DFT results

Q: What does DFT-r2SCAN give for Au$_4$CaP$_2$ (R$\bar{3}$m)?
A: The crystallographic density D$_x$ is 11.06 g/cm3, the average nearest-neighbor distance ⟨d$_{NN}$⟩ is 2.625 Å, the a-axis length is 4.424 Å, the cell parameter along the c axis is 23.64 Å and the ⟨d$_{NN}$⟩ (P site, 4-fold coordination) is 2.551 Å.

Task: estimate the r2SCAN+D3(BJ) result for SnO2 (Fm-3m) (on the lattice of PbO2).
Answer: electronic density of states near the Fermi level (within about 0.2 eV) 0.264 states/eV per atom and avg. Fermi velocity v$_F$ 1.549 10⁵ m/s

Task: estimate the MACE-MPA-0 (machine-learned potential) result for Al$_5$Cu$_2$Co$_2$Ir (C2/m).
Answer: cell volume per atom 13.7 A^3/atom

Task: estimate the DFT-r2SCAN result for Pd$_7$Hf (Fm$\bar{3}$m) (at p = 3 GPa).
Answer: cell volume per atom 15.2 A^3/atom

Task: estimate the r2SCAN+D3(BJ)-ATM result for GaAl$_5$N$_5$As (P1) (-1.2% (001) biaxial strain).
Answer: cell volume per atom 11.9 A^3/atom

Task: estimate the HSEsol result for Ir$_2$Ru$_4$Mn$_3$Hf$_3$ (P4/mmm).
Answer: cell volume per atom 15.1 A^3/atom

Q: What does MS-PBEl give for WHfMn$_2$O$_8$ (Cmmm)?
A: The magnetic moment per atom is 0.67 μB/atom.

Task: estimate the DFT-r2SCAN result for Ag$_4$Be$_2$SiGeSe$_8$ (Amm2).
Answer: formation energy -0.39 eV atom⁻¹

Task: estimate the M08-SO result for NiRb$_2$BrCl$_2$I (Amm2).
Answer: calculated band gap 5.55 eV

Task: estimate the PET-OMat-S (machine-learned potential) result for CuKH$_3$ (I4/mmm).
Answer: lowest optical phonon frequency at Γ (imaginary shown as negative) 52.41 cm⁻¹

Task: estimate the DFT-HSE06 result for Rh6CoPt (Cmmm).
Answer: calculated band gap 0.00 eV

Task: estimate the DD-r2SCANH result for CBr$_2$Se$_4$ (Pna2$_1$).
Answer: calculated E$_g$ (direct) 2.948 eV

Q: What does DFT (LDA) give for In$_3$AuPt$_2$Y$_3$ (P$\bar{6}$2m)?
A: The electronic density of states near the Fermi level (within about 0.2 eV) is 0.534 states/eV per atom.

Q: What does PET-OMat-S (machine-learned potential) give for Al$_6$Cu$_3$Rh (P3m1)?
A: The polycrystalline shear modulus in the Voigt-Reuss-Hill approximation is 60.81 GPa, the VRH-averaged elastic modulus E is 154.3 GPa, the elastic stiffness c11 is 187.6 GPa, the elastic stiffness c12 is 81.20 GPa, the elastic stiffness c13 is 52.69 GPa and the elastic stiffness c33 is 252.9 GPa.

Task: estimate the PET-OMAD-S (machine-learned potential) result for NbMoCdC (P-3m1).
Answer: incompressibility 143 GPa

Task: estimate the PET-MAD-S 1.6+D3(BJ) (machine-learned potential) result for C$_5$H$_3$I$_2$N (Fmm2).
Answer: polycrystalline shear modulus in the Voigt-Reuss-Hill approximation 6.46 GPa, VRH-averaged elastic modulus E 16.15 GPa and Hill-averaged Poisson ratio 0.250